Simulation summary

Compound  Symmetry  System  Functional  Result
Be3 N2  #206  -  r2SCAN+rVV10  surface energy of the lowest termination of (001) 3.437 J/m²
LiSnTe2  C2/c  face: (0 0 1)  r2SCAN+rVV10  surface energy of the lowest termination of (001) 0.36 J/m²; work function of the lowest termination of (001) 4.92 eV
kesterite Cu₂ZnGeS₄  #82  -  r2SCAN+rVV10  surface energy of the lowest termination of (001) 0.783 J/m²; work function of the lowest termination of (001) 5.77 eV
C3 Ga1 Zr4  #194  face: (0 0 1)  r2SCAN  surface energy of the lowest termination of (001) 1.96 J/m²; work function of the lowest termination of (001) 4.49 eV
La2InBi4  P-4m2  face: (0 0 1)  r2SCAN+rVV10  surface energy of the lowest termination of (001) 0.40 J/m²; work function of the lowest termination of (001) 4.66 eV
Ca1 Hg1 O2  #166  face: (0 0 1)  r2SCAN  surface energy of the lowest termination of (001) 1.50 J/m²
As4 Ge1 Sr4  #218  -  r2SCAN+rVV10  surface energy of the lowest termination of (001) 0.611 J/m²
La6 N2 Pb3  #139  -  r2SCAN  surface energy of the lowest termination of (001) 0.41 J/m²; work function of the lowest termination of (001) 2.88 eV
Ni1 O6 Sr1 Te1  #149  face: (0 0 1)  r2SCAN+rVV10  surface energy of the lowest termination of (001) 1.29 J/m²
Y5Si3  P63/mcm  face: (0 0 1)  r2SCAN  surface energy of the lowest termination of (001) 1.19 J/m²
Ba3 In2 O6  #139  -  r2SCAN  surface energy of the lowest termination of (001) 0.422 J/m²
Ga2 Ge1 N4 Zn1  #121  -  r2SCAN  surface energy of the lowest termination of (001) 2.003 J/m²
LaAgOS  P4/nmm  -  r2SCAN+rVV10  surface energy of the lowest termination of (001) 1.049 J/m²
Cu1 F4 Sr1  #140  face: (0 0 1)  r2SCAN  surface energy of the lowest termination of (001) 0.53 J/m²
La₂Sn₂O₇ pyrochlore  -  -  r2SCAN+rVV10  surface energy of the lowest termination of (001) 1.818 J/m²
Al3 Ca2 Cu7  #10  face: (0 0 1)  r2SCAN  surface energy of the lowest termination of (001) 0.87 J/m²